Simulation summary

r2SCAN gives TaIr2Cu in I4/mmm a wavenumber of the lowest-lying optical phonon at the Brillouin zone centre (negative if imaginary) of 136.9 cm⁻¹.

vdW-DF2 predicts that trigonal Au2GaMgZn in #156 has a formation energy of -0.3 eV/atom.

r2SCAN gives CsKLi2Sn2S4 in Cm a mean electronic dielectric constant ε∞ of 4.576 and a mean long-wavelength refractive index of 2.139.

HSE06 gives tetragonal Ge2NiYZn in #119 an electronic density of states near the Fermi level (within about 0.2 eV) of 0.176 states/eV per atom.

HSE06 predicts that tetragonal CuGe2MnPd in #119 has a wavenumber of the lowest-lying optical phonon at the Brillouin zone centre (negative if imaginary) of 31.59 cm⁻¹.

rev-vdW-DF2 predicts that TiRhAg2 in I4/mmm (at 4.5 GPa) has a wavenumber of the lowest-lying optical phonon at the Brillouin zone centre (negative if imaginary) of 89.97 cm⁻¹.

HISS gives orthorhombic cadmium gallate (CdGa2O4) in #74 a harmonic mean of the directional hole effective masses of 1.126 m_0, a G_VRH of 81.50 GPa, a Hill-averaged Young's modulus of 215.5 GPa, a highest Γ-point phonon frequency of the simulation cell of 731.6 cm⁻¹, a Poisson's ratio (Voigt–Reuss–Hill average) of 0.322 and an isotropic aggregate VP of 6.793 km s⁻¹.

HSE06 gives chalcopyrite silver indium telluride a theoretical smallest direct gap of 0.990 eV. Experiment gives AgInTe2 (I-42d) a smallest direct gap of 1.12 eV (300 K, absorption).

HSE06 gives rhombohedral BiInSSn in #160 (remark: doubtful: it includes the strain energy of another functional's geometry) a formation energy of -0.2 eV/atom.

MACE-MPA-0+D3(BJ) (machine-learned potential) gives tetragonal AsBiCa2K2 in #99 a formation energy of -0.8 eV/atom.

PBEsol gives YPtAu2 in I4/mmm a formation energy of -0.8 eV/atom.

PET-OMAD-S (machine-learned potential) predicts that monoclinic ordered PbSn2Te1.5Se1.5 in #12 has a volume of 29 Å³ per atom.

r²SCAN+rVV10 predicts that cubic Ni2O4Sn in #227 (remark: not the ground state) has a formation energy of -1.4 eV/atom.

SCAN+rVV10 gives Ga5N2AsSb2 in Cm an electronic density of states near the Fermi level (within about 0.2 eV) of 0.079 states/eV per atom.

AM05 predicts that hexagonal C2Hf4SSi in #187 has a volume of 15 Å³ per atom.

PBEsol predicts that GaAl2BN4 in I-4 (-3% biaxial strain in the (001) plane) has a lattice parameter a of 4.107 Å, a unit-cell edge length c of 8.623 Å, a crystal density of 4.351 g/cc, an avg. NN distance rNN of 1.709 Å, a shortest B–X distance (X in the first shell) of 1.603 Å and a maximum first-shell B–neighbour separation r_max of 1.603 Å.

PBEsol gives tetragonal AgAs2Ga3Te2 in #115 (on the lattice of AgAl3As2Te2) (remark: without LO-TO splitting) a highest-frequency Γ mode without LO–TO splitting of 250 cm⁻¹.

r2SCAN predicts that orthorhombic CsH2IS in #51 has a formation energy of -0.9 eV/atom.

r2SCAN predicts that trigonal CoO2Pb2Se2Zn in #156 (remark: not the ground state) has a harmonic mean of the directional hole effective masses of 0.485 m_0 and a largest single-site spin moment (m_max) of 2.355 μB.

HSEsol predicts that tetragonal IrPtRh2 in #119 has an electronic density of states near the Fermi level (within about 0.2 eV) of 0.960 states/eV per atom and a ⟨vF⟩ of 5.244 10⁵ m/s.

HSE06 predicts that tetragonal AsGa4NP2 in #121 has a wavenumber of the lowest-lying optical phonon at the Brillouin zone centre (negative if imaginary) of 107.3 cm⁻¹.

PBEsol predicts that tetragonal AuCa2NZn in #123 has a formation energy of -0.6 eV/atom.

r2SCAN gives trigonal Hg3SSe2 in #156 (-2.4% uniaxial strain along [11-20]) a lattice parameter a of 4.326 Å, a unit-cell edge length c of 21.27 Å, a crystal density of 7.773 g/cc, an avg. NN distance rNN of 2.624 Å, a shortest Hg–X distance (X in the first shell) of 2.564 Å and a maximum first-shell Hg–neighbour separation r_max of 2.688 Å.

LDA predicts that TaVCN in P-3m1 has an electronic density of states near the Fermi level (within about 0.2 eV) of 0.626 states/eV per atom.